beta-Si₃N₄, started as P63/m by PET-OMAD-S (machine-learned potential) → energy per atom referenced to the I-43d structure -80.62 meV per atom